Simulation summary

Compound, Symmetry, Functional, E_form [eV/atom]
NaCmTiO₄, #129, r²SCAN, -3.15
La₂Ir₃PdAl₄, #115, r²SCAN, -0.94